Q: What does DFT (LDA) give for a two-dimensional structure of Bi2Te3 (R-3m, #166) (2-layer)?
A: The ionization energy is 5.2 eV.
Experiment gives Bi2Te3 (R-3m) an ionisation energy of 5.3 eV (photoemission threshold).

Q: What does BLYP+D3 give for a (11-20)-oriented GaAlSb2 surface (P3m1, #156) (film 11.0 angstroms in thickness)?
A: The ionization energy is 4.4 eV.

Q: What does PBE+D3 give for a (111)-oriented alpha-Ge surface (H-capped slab of thickness 13.0 Å)?
A: The ionization energy is 4.4 eV.

Q: What does HSE06@PBE give for a sheet of InGaS2 (P63mc) (2 layers) (remark: doubtful)?
A: The ionization energy is 6.8 eV.

Task: estimate the DFT-PBE result for a (11-20)-oriented Cd2SSe surface (P3m1, #156) (film 10.5 angstroms in thickness).
Answer: ionization energy 5.8 eV

Q: What does HSEsol give for the (111) surface of vacancy-ordered double perovskite Rb2TiCl6 (Fm-3m) (5.9 Å film)?
A: The ionization energy is 7.8 eV.

Task: estimate the DFT-PBE result for a (11-20)-oriented MgCdSe2 surface (P3m1, #156) (film 6.5 angstroms in thickness).
Answer: ionization energy 6.0 eV

Q: What does DFT-PBEsol give for a sheet of PbBrI (P3m1) (2 layers) (remark: doubtful)?
A: The ionization energy is 6.2 eV.

Q: What does DFT (LDA) give for a (100)-oriented Cs2TiBrICl4 surface (I4mm, #107) (film 14.8 angstroms in thickness)?
A: The ionization energy is 6.3 eV.

Task: estimate the DFT-PBE result for a (100)-oriented HfSnO4 surface (Cmmm, #65) (film 10.2 angstroms in thickness).
Answer: ionization energy 7.2 eV

Task: estimate the PBEsol+D3 result for a sheet of BiInSe3 (P21/m) (2 layers).
Answer: ionization energy 5.6 eV

Task: estimate the DFT-PBE result for a (11-20)-oriented YCoO3 surface (R-3c, #167) (film 5.3 angstroms in thickness).
Answer: ionization energy 4.6 eV

Task: estimate the MS2 result for a two-dimensional structure of alpha-SnO (2-layer).
Answer: ionization energy 4.7 eV
In the lab, SnO (P4/nmm) shows an ionisation energy of 4.65 eV (film, p-type, measured in air, photoelectron spectroscopy in air).

Q: What does HSEsol give for a two-dimensional structure of Ga2TeSe (P3m1, #156) (3-layer) (remark: doubtful)?
A: The ionization energy is 5.9 eV.

Q: What does DFT-r2SCAN give for a two-dimensional structure of ZrSn3Se8?
A: The ionization energy is 6.4 eV.

Q: What does DFT-PBEsol give for a (010)-oriented Ge2STe surface (Cm, #8) (film 8.0 angstroms in thickness)?
A: The ionization energy is 4.8 eV.